m-ZrO2, carbon-on-oxygen substitution paired with a carbon-on-oxygen substitution, charge -1, spin 1/2, on the O site with 4 Zr at a mean 2.21 Å and the O site with 3 Zr at a mean 2.09 Å, about C1 symmetry, nucleus: O with 3 Zr at 2.06 to 2.13 Å, 4.9 Å from the atom with the most spin by hybrid DFT (HSE06) (remark: this charge is never the stable one) -> PAW-sphere p spin population of the atom 0.003 electrons